Within HSE, the RuCoPbO6(11-20) surface [P312] (5.0 Å film) is found to have a net magnetization of 0.33 Bohr magnetons per atom. Within GGA-PBEsol, Zr12Mn2CuAu [Cmmm] is found to have an E_form of -0.11 eV atom⁻¹. A (110)-cut slab of Hf2ZnIn (about 8 Å thick, with Al for the outermost In) was studied in LDA, where its WF equals 3.65 eV. Within N12, a Cd_{Cu} center in Cu2ZnI4 [I-42m] (1 in 10) is found to have an energy of substitution of 0.83 eV. the Ta2NbWC4(110) surface [P4mm] (8.8 Å film) was studied in r2SCAN+SOC (remark: doubtful: it includes the strain energy of another functional's geometry), where its specific surface energy equals 1.52 J m⁻². Within LDA, the (110) surface of MgIrRhAl [F-43m] (10.7 Å film) is found to have a WF of 4.77 eV. Within MACE-MPA-0 (machine-learned potential), Zr4Mo4Si3Ge [Pm] is found to have an isotropic aggregate VS of 3.747 km/s and a Debye temperature ΘD from the average sound velocity of 481.3 K. Within r²SCAN, the CrFe3Sb4(10-10) surface [P-3m1] (6.8 Å film) is found to have a net magnetization of 1.32 Bohr magnetons per atom. the Hf2NbGe(110) surface [P4/mmm] (4.9 Å film) was studied in GGA-PBEsol, where its mean density of states in a window of roughly ±0.2 eV centred on EF equals 1.288 states/eV per atom. Within r²SCAN, CaPt4Ge2 [P42/mnm] is found to have a mean density of states in a window of roughly ±0.4 eV centred on EF of 0.404 states/eV per atom. Within HSE06+D3(BJ), a sheet of Bi2Sb4Se4Te5 [Cm] (1 layer) is found to have a theoretical band-gap energy of 0.86 eV. A Cd_{Ga} center (site 1 of 2) in Zn3Ga2Ge3N8 [Cmm2] (1 in 4) was studied in r2SCAN+SOC, where its mean density of states in a window of roughly ±0.4 eV centred on EF equals 0.100 states/eV per atom. A (010)-cut slab of MnIr5 (about 11 Å thick) was studied in PBEsol+DMFT, where its theoretical band-gap energy equals 0.00 eV. A neutral V_{As} center (next to 4 Ga) in InGa3P2As2 [Pmm2] (32-atom cell) was studied in r²SCAN, where its cell spin magnetic moment equals 0.924 Bohr magnetons and its maximum atom-resolved spin moment equals 0.120 Bohr magnetons. Within LDA, CrIrNi [P21/m] is found to have a mean density of states in a window of roughly ±0.2 eV centred on EF of 0.817 states/eV per atom. Fe3Pt5Ni2 [P2/m] was studied in EAM (force field), where its volume per atom equals 12.7 A^3/atom.